At the HSE06 hybrid DFT level, tetragonal CaCe(AsO₄)₂ (I4̄m2, no. 119) shows a theoretical band gap Eg of 3.33 eV. At the r2SCAN meta-GGA level, tetragonal Ta₂Mn (I4/mmm, no. 139) shows a theoretical band gap Eg of 0.00 eV. At the HSE06 hybrid DFT level, monoclinic Ag₂CdSiSeS₃ (Pc, no. 7) shows a theoretical band gap Eg of 2.32 eV. At the HSE06 hybrid DFT level, orthorhombic BaBi₂Ta₂O₉ (Fmm2, no. 42) shows a theoretical band gap Eg of 3.77 eV. At the r2SCAN meta-GGA level, hexagonal CaZnSn (P6₃mc, no. 186) shows a theoretical band gap Eg of 0.00 eV. At the HSEsol level, MgCd4Te5 (I-4m2) shows a theoretical band gap Eg of 1.80 eV. At the HSE06 hybrid DFT level, orthorhombic ordered Mg₀.₄Cd₀.₆Se (Cmc2₁, no. 36) shows a theoretical band gap Eg of 2.32 eV. According to r2SCAN+rVV10, forsterite (Mg₂SiO₄) has a theoretical band gap Eg of 5.64 eV. Experimentally, it has an optical gap of 7.5 eV (forsterite, single crystal, onset of absorption, possibly excitonic, band gap may be higher, optical transmission). According to r2SCANh, monoclinic Tl₂Cu₂ZrTe₄ (C2/m, no. 12) has a theoretical band gap Eg of 0.38 eV. According to HSEsol, orthorhombic MgZn₂S₃ (Cmc2₁, no. 36) has a theoretical band gap Eg of 3.76 eV. At the r2SCANh level, marcasite-type RuTe₂ (Pnnm, no. 58) shows a theoretical band gap Eg of 1.07 eV. Experiment gives RuTe2 (phase not stated) a band gap of 0.25 eV. At the r2SCAN+rVV10 level, tetragonal BaZnAsF (P4/nmm, no. 129) shows a theoretical band gap Eg of 0.57 eV.